First-principles data

wurtzite Al0.83Sc0.17N with La on 2.08% of the cation sites, stress-free, one quasi-random Al39Sc8LaN48 cell, single domain by LDA (remark: the same calculation in r2SCAN+rVV10 missed its lab check) => piezoelectric charge coefficient (d33) 13.3 pm/V, piezoelectric charge coefficient (d31) -5.1 pm/V, piezoelectric charge coefficient (d15) -4.1 pm/V, piezoelectric strain coefficient d33,f of a laterally clamped film, along c 8.20 pm/V